Computed values

Task: estimate the r2SCAN+rVV10 result for the reaction B-N + HBr → B-Br + H-N of one molecule with one B-N bond in a-SiBCN (8 at.% H, Si28B24N54C8H10 supercell) (at one 1.47 Å bond picked for a low product, with the attacked B bonded to 3 N, and the leaving N to 3 B at angles of 96° and 118° to the bond) (remark: this method missed its lab check on reaction energies; the glass is a bond-switching model; this glass's gap and easiest reactions may be those of defects; the attacked bond doesn't fully break).
Answer: free energy of reaction (each gas at 1 bar, 25 °C) -1.30 eV, free energy of reaction (each gas at 1 bar, 400 °C) -0.68 eV and free energy of reaction (each gas at 1 bar, 900 °C) 0.12 eV

Task: estimate the r2SCAN+rVV10 result for the reaction Si-H + HBr → Si-Br + H2 of one molecule with one Si-H bond in hydrogenated amorphous silicon carbide (SiC:H) with 42% H (modelled as Si40C44H60) (at one 1.49 Å bond picked for a low transition state, with the attacked Si bonded to 1 H and 3 C, and the leaving H to 1 Si) (remark: this method missed its lab check on reaction energies; the glass is a bond-switching model).
Answer: free energy of reaction (each gas at 1 bar, with the by-product removed to the gas, 25 °C) -0.67 eV, free energy of reaction (each gas at 1 bar, with the by-product removed to the gas, 400 °C) -0.58 eV and free energy of reaction (each gas at 1 bar, with the by-product removed to the gas, 900 °C) -0.49 eV

Q: What does r2SCAN+rVV10 give for the reaction Si-O + NH3 → Si-NH2 + H-O of one molecule with one Si-O bond in Zn2SiO4 (amorphous) (at one 1.64 Å bond picked as typical, with the attacked Si bonded to 4 O, and the leaving O to 1 Si and 2 Zn at angles of 121° and 125° to the bond) (remark: this method missed its lab check on reaction energies; a learned potential made the glass; other bonds change too; the search is unsure in glasses with a metal)?
A: The free energy of reaction (each gas at 1 bar, 25 °C) is 1.82 eV, the free energy of reaction (each gas at 1 bar, 400 °C) is 2.49 eV and the free energy of reaction (each gas at 1 bar, 900 °C) is 3.34 eV.

Q: What does r2SCAN+rVV10 give for the reaction Al-O + H2S → Al-SH + H-O of one molecule with one Al-O bond in LaAlO3 (amorphous) (at one 1.8 Å bond picked for a low transition state and for a low product, with the attacked Al bonded to 4 O, and the leaving O to 1 Al and 2 La at angles of 105° and 107° to the bond) (remark: this method missed its lab check on reaction energies; a learned potential made the glass; other bonds change too; the search is unsure in glasses with a metal; the molecule falls apart with no barrier; the attacked bond doesn't fully break; includes a lasting rearrangement of the glass)?
A: The free energy of reaction (each gas at 1 bar, 25 °C) is 0.70 eV, the free energy of reaction (each gas at 1 bar, 400 °C) is 1.36 eV and the free energy of reaction (each gas at 1 bar, 900 °C) is 2.19 eV.

Task: estimate the r2SCAN+rVV10 result for the reaction Mg-O + HF → Mg-F + H-O of one molecule with one Mg-O bond in amorphous MgAl2O4 (at one 1.96 Å bond picked for a low transition state, with the attacked Mg bonded to 5 O, and the leaving O to 2 Al and 1 Mg at angles of 109° and 133° to the bond) (remark: this method missed its lab check on reaction energies; a learned potential made the glass; other bonds change too; the search is unsure in glasses with a metal; the attacked bond doesn't fully break).
Answer: free energy of reaction (each gas at 1 bar, 25 °C) -0.26 eV, free energy of reaction (each gas at 1 bar, 400 °C) 0.32 eV and free energy of reaction (each gas at 1 bar, 900 °C) 1.07 eV

Task: estimate the r2SCAN+rVV10 result for the reaction Si-O + H2 → Si-H + H-O of one molecule with one Si-O bond in x = 1.75 composition of a-SiOₓ modeled by Si40O70 (at one 1.63 Å bond picked for a low product, with the attacked Si bonded to 4 O, and the leaving O to 2 Si at an angle of 139° to the bond) (remark: this method missed its lab check on reaction energies; the glass is a bond-switching model).
Answer: free energy of reaction (each gas at 1 bar, 25 °C) 0.93 eV, free energy of reaction (each gas at 1 bar, 400 °C) 1.39 eV and free energy of reaction (each gas at 1 bar, 900 °C) 2.01 eV

Q: What does r2SCAN+rVV10 give for the reaction As-Se + H2 → As-H + H-Se of one molecule with one As-Se bond in As2Se3 (amorphous) (at one 2.45 Å bond picked as typical, with the attacked As bonded to 3 Se, and the leaving Se to 2 As at an angle of 85° to the bond) (remark: this method missed its lab check on reaction energies; a learned potential made the glass)?
A: The free energy of reaction (each gas at 1 bar, 25 °C) is 0.88 eV, the free energy of reaction (each gas at 1 bar, 400 °C) is 1.34 eV and the free energy of reaction (each gas at 1 bar, 900 °C) is 1.94 eV.

Task: estimate the r2SCAN+rVV10 result for the reaction Si-O + H2S → Si-SH + H-O of one molecule with one Si-O bond in silicon oxycarbide (amorphous, 9 at% C, 0 at% H, model formula Si42C10O64) (at one 1.67 Å bond picked as typical, with the attacked Si bonded to 3 O and 1 C, and the leaving O to 2 Si at an angle of 131° to the bond) (remark: this method missed its lab check on reaction energies; the glass is a bond-switching model).
Answer: free energy of reaction (each gas at 1 bar, 25 °C) 1.93 eV, free energy of reaction (each gas at 1 bar, 400 °C) 2.57 eV and free energy of reaction (each gas at 1 bar, 900 °C) 3.38 eV